Calculated properties

N on P's site in InAlP2 (space group P-4m2) was studied in r²SCAN, where its distance from the N atom to its nearest neighbour, Al (charge -2) equals 1.84 Å and its displacement of the N atom from the lattice site (charge -2) equals 0.53 Å.